Computed values

* orthorhombic Ga6AlSb7 (Imm2, orthorhombic), -0.5% biaxial strain in the (001) plane: DFT (PBEsol) calculated electronic band gap 0.20 eV
* wurtzite AlP (P63mc), +1% uniaxial strain along [11-20]: GW (G0W0@PBE) calculated electronic band gap 2.60 eV; vs measured: unstrained AlP (F-43m): band gap = 2.49 eV (300 K, indirect)
* TiSn3S8 (R-3m): B3LYP calculated electronic band gap 1.69 eV
* cubic perovskite strontium titanium trioxide: GW (G0W0@LDA) calculated electronic band gap 3.39 eV; vs measured: band gap = 3.3 eV (perovskite)
* beta-YPS: HSE06@PBE calculated electronic band gap 6.69 eV
* NiSiN2 (P3m1), +4.5% shear strain between [11-20] and [0001]: DFT (PBE) calculated electronic band gap 0.00 eV
* AlBiO4 (P3121): HSE06@PBE calculated electronic band gap 2.80 eV
* orthorhombic GaAlAsSb (Pmm2, orthorhombic): DFT-LDA (remark: doubtful: the gap is so narrow that the bands may be crossed or inverted) calculated electronic band gap 0.09 eV